Computed values

amorphous indium gallium zinc oxide with an atomic ratio of In:Ga:Zn = 1:4:1, Ga atom (bonded to 5 O; 3.61 Å from the defect) at interstitial H (charge -1; as H on metal; nearest metals Ga at 1.5 Å, Ga at 2.6 Å, Ga at 2.6 Å, In at 2.9 Å and Zn at 3.2 Å) / HSE06 on r2SCAN geometries (remark: such values missed their lab check; a learned potential made the glass; usually not the lowest form at this charge; includes a lasting rearrangement of the glass) / quadrupole coupling C_Q of ⁷¹Ga: 16.0 MHz
amorphous In-Ga oxide (In:Ga = 1:5), Ga atom (bonded to 4 O; 3.92 Å from the defect) at an O vacancy (charge +2; the missing O was bonded to 3 Ga; nearest metals Ga at 1.8 Å, Ga at 2.0 Å, Ga at 2.3 Å, Ga at 2.5 Å and Ga at 3.2 Å) / HSE06 on r2SCAN geometries (remark: such values missed their lab check; a learned potential made the glass; includes a lasting rearrangement of the glass) / quadrupole coupling C_Q of ⁷¹Ga: -19.8 MHz
amorphous Ga<sub>2</sub>O<sub>3</sub>, Ga atom (bonded to 4 O and 1 H; to 4 O without the defect; 1.89 Å from the defect) at interstitial H (charge -1; as H on metal; nearest metals Ga at 1.7 Å, Ga at 1.9 Å, Ga at 2.8 Å, Ga at 3.2 Å and Ga at 3.3 Å) / DFT (r2SCAN) (remark: such values missed their lab check; a learned potential made the glass; usually not the lowest form at this charge) / quadrupole coupling C_Q of ⁷¹Ga: 11.1 MHz / field-gradient asymmetry η: 0.19
a-GaZnO (Ga:Zn = 5:1), Ga atom (bonded to 4 O; to 5 O without the defect; 3.84 Å from the defect) at an O vacancy (charge +2; the missing O was bonded to 3 Ga; nearest metals Ga at 2.0 Å, Ga at 2.2 Å, Ga at 2.2 Å, Ga at 3.1 Å and Ga at 3.6 Å) / HSE06 on r2SCAN geometries (remark: such values missed their lab check; a learned potential made the glass) / quadrupole coupling C_Q of ⁷¹Ga: 34.4 MHz